Computed values

| formula | system | functional | remark | net magnetic moment (spin only) in charge state -1 [μ_B] |
|---|---|---|---|---|
| C on Si's site with added F near the interface of nitrided SiO2 on the polar faces of 4H-SiC | 0.7 Å into the 4H-SiC from interface 1, the Si face, (0001), of 4H-SiC against nitrided SiO2 | HSE06 | one site in one model | 0.00 |